DFT results

lateral Ru transport along the coincidence interface of the (111) face of Cu with the Si-terminated (111) face of 3C-SiC, 13:9 surface unit cells, twist angle 13.9°, in-plane strain in SiC of -1.4% and -1.4% by RPBE (remark: the same calculation in r2SCAN missed its lab check; an idealized interface; may depend on the cell's width) => E_seg relative to the most stable bulk Cu site (negative = bound) -0.91 eV
B at the Σ17 (410)[001] symmetric tilt grain boundary in fcc Cu, 1.26 solute atoms per nm² by DFT-r2SCAN (remark: this method missed its lab check) => solute segregation energy from its most stable site in bulk Cu to the most favourable segregation site (negative for exothermic segregation) -1.56 eV
Ag diffusion along the coincidence interface of Cu(111) with N-terminated WC-type TaN(0001), 4:3 surface unit cells, twist angle 30°, in-plane strain in TaN of -0.6% and -0.6% by DFT-PBEsol (remark: the same calculation in r2SCAN missed its lab check; an idealized interface) => E_seg relative to the most stable bulk Cu site (negative = bound) -0.06 eV
N diffusion along the coincidence interface of Cu(111) with β-Si3N4(0001), matched at 9:1 surface cells, rotated by 0°, Si3N4 strained by -0.3% and -0.3% by DFT-PBEsol (remark: the same calculation in r2SCAN missed its lab check; an idealized interface) => E_seg relative to the most stable bulk Cu site (negative = bound) -1.73 eV
O diffusion along the coincidence interface of Cu(001) with TiN(001), 13:9 surface unit cells, twist angle 33.7°, in-plane strain in TiN of 1.5% and 1.5% by DFT-PBEsol (remark: the same calculation in r2SCAN missed its lab check; an idealized interface) => E_seg relative to the most stable bulk Cu site (negative = bound) -2.00 eV
Pt diffusion along the coincidence interface of Cu(111) with bcc Ta(110), coincidence lattice with 14:10 surface cells, θ = 10.2°, ε(Ta) = 3.1%, -2.7% by RPBE (remark: the same calculation in r2SCAN missed its lab check; an idealized interface) => E_seg relative to the most stable bulk Cu site (negative = bound) -0.66 eV
Co transport along the coincidence interface of Cu(111) with SiO2(0001) (α-quartz, O-terminated), 4:1 surface unit cells, twist angle 0°, in-plane strain in SiO2 of 2.8% and 2.8% by RPBE (remark: the same calculation in r2SCAN missed its lab check; an idealized interface) => E_seg relative to the most stable bulk Cu site (negative = bound) -0.20 eV
Cl diffusion along the coincidence interface of Cu(111) with Al-terminated wurtzite AlN(0001), 13:9 surface unit cells, twist angle 13.9°, in-plane strain in AlN of -2.2% and -2.2% by DFT-r2SCAN (remark: this method missed its lab check; an idealized interface) => E_seg relative to the most stable bulk Cu site (negative = bound) -1.87 eV